{"formula": "tetragonal Ni₃Ag₂Cu₂", "sg": "I4mm, no. 107", "xc": "EAM (force field)", "remark": "without LO-TO splitting", "highest phonon wavenumber at q = 0 (without LO–TO splitting) [cm^-1]": 255}
{"formula": "rhombohedral Cd₃ZnS₄", "sg": "R3̄m, no. 166", "case": "8 GPa", "xc": "B1WC", "strong optical absorption onset E_onset at 10 μm⁻¹ [eV]": 3.675, "reflectivity at 589 nm [%]": 23.81, "589 nm refractive index": 2.906, "589 nm extinction coefficient": 0.007, "193 nm refractive index": 1.890, "193 nm extinction coefficient": 2.468}
{"formula": "cubic SiC₂N₄", "sg": "Pn3̄m, no. 224", "xc": "B1WC", "cell volume per atom [Å³/atom]": 21}
{"formula": "monoclinic HfZrPtS₆", "sg": "Cm, no. 8", "xc": "rVV10", "formation enthalpy [eV atom⁻¹]": -1.2}
{"formula": "orthorhombic Ti₃Pd₂PtGe₂Si", "sg": "Amm2, no. 38", "case": "uniaxially strained by +1% along [001]", "xc": "PET-OMat-S (machine-learned potential)", "strain-induced change in total energy [meV/atom]": 0.711, "uniaxial stress (tension positive) [GPa]": 1.504}
{"formula": "hexagonal PtAu₁₅", "sg": "P6̄m2, no. 187", "xc": "DFT (PBEsol)", "remark": "without LO-TO splitting", "highest phonon wavenumber at q = 0 (without LO–TO splitting) [cm^-1]": 156}
{"formula": "rhombohedral Pd₆S", "sg": "R3̄m, no. 166", "xc": "DFT (PBEsol)", "mean density of states in a window of roughly ±0.2 eV centred on EF [states/eV per atom]": 0.835, "Voigt–Reuss–Hill shear modulus [GPa]": 19.38, "Hill Young's modulus EH [GPa]": 56.18, "elastic stiffness c11 [GPa]": 226.1, "elastic stiffness c12 [GPa]": 200.5, "elastic stiffness c13 [GPa]": 127.3}
{"formula": "lonsdaleite-type Sn", "xc": "r2SCAN meta-GGA", "bulk modulus B0 [GPa]": 43, "experimental value": "Sn (I41/amd): bulk modulus 58.2 GPa (cast)"}
{"formula": "tetragonal Ti₂InAl", "sg": "P4/mmm, no. 123", "xc": "MACE-MPA-0 (machine-learned potential)", "remark": "without LO-TO splitting", "highest phonon wavenumber at q = 0 (without LO–TO splitting) [cm^-1]": 292}
{"formula": "orthorhombic MoRu₂Co", "sg": "Pmm2, no. 25", "xc": "SevenNet-l3i5 (machine-learned potential)", "cell volume per atom [Å³/atom]": 14}
{"formula": "tetragonal CdAl₂O₄", "sg": "P4̄2m, no. 111", "xc": "MACE-MPA-0 (machine-learned potential)", "Voigt–Reuss–Hill shear modulus [GPa]": 40.95, "Hill Young's modulus EH [GPa]": 108.5, "elastic stiffness c11 [GPa]": 135.2, "elastic stiffness c12 [GPa]": 99.60, "elastic stiffness c13 [GPa]": 73.70, "elastic stiffness c33 [GPa]": 163.2}
{"formula": "rhombohedral Pb₆CdSTe₆", "sg": "R3m, no. 160", "case": "+1% biaxial strain parallel to (0001)", "xc": "DFT (PBEsol)", "calculated band gap [eV]": 0.5}
{"formula": "PtSeTe", "sg": "P63mc", "xc": "r2SCAN meta-GGA", "mean density of states in a window of roughly ±0.2 eV centred on EF [states/eV per atom]": 0.548}
{"formula": "trigonal TaWZr₂S₈", "sg": "P3m1, no. 156", "xc": "r2SCAN meta-GGA", "remark": "doubtful: it includes the strain energy of another functional's geometry", "formation enthalpy [eV atom⁻¹]": -1.3}
{"formula": "Mg4Pd3Cd", "sg": "R-3m", "xc": "PET-MAD-S 1.6 (machine-learned potential)", "bulk modulus B0 [GPa]": 83}
{"formula": "Ca2AgPt3", "sg": "R-3m", "xc": "MACE-MPA-0 (machine-learned potential)", "elastic stiffness c44 [GPa]": 33.79, "isotropic Poisson ratio (VRH)": 0.310, "longitudinal wave velocity of the polycrystalline aggregate [km s⁻¹]": 3.787, "polycrystalline shear wave velocity [km s⁻¹]": 1.988, "Debye temperature ΘD from the average sound velocity [K]": 245.1}
{"formula": "hexagonal Y₃Pt₂AuIn₃", "sg": "P6̄2m, no. 189", "xc": "HSE06 hybrid DFT", "calculated band gap [eV]": 0.0}
{"formula": "cubic Y₃SnN", "sg": "Pm3̄m, no. 221", "xc": "SCAN", "remark": "doubtful: it includes the strain energy of another functional's geometry", "formation enthalpy [eV atom⁻¹]": -1.2}
{"formula": "orthorhombic Co₃P₄", "sg": "Immm, no. 71", "xc": "r2SCAN meta-GGA", "mean density of states in a window of roughly ±0.2 eV centred on EF [states/eV per atom]": 0.647}
{"formula": "tetragonal In₃PtAu₂", "sg": "P4/mmm, no. 123", "xc": "HSE03", "mean density of states in a window of roughly ±0.2 eV centred on EF [states/eV per atom]": 0.278}
{"formula": "tetragonal Y₄AgZn", "sg": "P4/mmm, no. 123", "xc": "r2SCAN meta-GGA", "cell volume per atom [Å³/atom]": 27}
{"formula": "orthorhombic Cs₂CdClI₃", "sg": "Immm, no. 71", "xc": "optB88-vdW", "calculated band gap [eV]": 1.8}
{"formula": "TaZn7", "sg": "Fm-3m", "case": "+1.5% uniaxial strain along [111]", "xc": "OFR2", "calculated band gap [eV]": 0.0}
{"formula": "trigonal InGeO₃", "sg": "P3̄1m, no. 162", "xc": "SevenNet-l3i5 (machine-learned potential)", "bulk modulus B0 [GPa]": 90}
{"formula": "CoNi3Mn2", "sg": "P3m1", "xc": "PBEsol+DMFT", "calculated band gap [eV]": 0.0}
{"formula": "monoclinic CoAu₆In₂", "sg": "C2/m, no. 12", "xc": "r2SCAN meta-GGA", "cell volume per atom [Å³/atom]": 18}
{"formula": "cubic Au₇Si", "sg": "Fm3̄m, no. 225", "xc": "DFT-LDA", "remark": "doubtful: it includes the strain energy of another functional's geometry", "formation enthalpy [eV atom⁻¹]": 0.1}
{"formula": "monoclinic CsCrSb₂S₇", "sg": "C2, no. 5", "case": "parallel spins", "xc": "HSE06 hybrid DFT", "maximum site-projected spin moment [Bohr magnetons]": 2.929}
{"formula": "TaNb5C3Te6", "sg": "Cm", "case": "on the lattice of TaNb5C3Se6", "xc": "rVV10", "remark": "doubtful: a control may not isolate what it is meant to, or may not be quite as described", "bulk modulus B0 [GPa]": 152}
{"formula": "monoclinic SnS₂O₈", "sg": "C2/m, no. 12", "xc": "r2SCAN+rVV10", "me* [m_0]": 0.74}
{"formula": "hexagonal Sr₃MnN₃", "sg": "P6₃/m, no. 176", "case": "-1% biaxial strain parallel to (0001)", "xc": "r2SCAN meta-GGA", "remark": "doubtful", "degree of spin polarisation around EF [%]": 64.35}
{"formula": "tetragonal Mg₂PdAl", "sg": "P4/mmm, no. 123", "xc": "RPA@PBEsol", "remark": "doubtful: it includes the strain energy of another functional's geometry", "formation enthalpy [eV atom⁻¹]": -0.4}